At the HSE06 on r²SCAN geometries level, an O atom (bonded to 2 In, 1 Ga and 1 Zn; 2.81 Å from the defect) at an O vacancy (charge +2; the missing O was bonded to 1 In, 1 Ga and 1 Zn; nearest metals Zn at 2.0 Å, In at 2.3 Å, Ga at 2.5 Å, Zn at 3.1 Å and In at 3.3 Å) in a-InGaZnO4 (cooling rate 270 K/ps) (remark: such values missed their lab check; a learned potential made the glass) shows a NQCC C_Q for ¹⁷O of -2.93 MHz.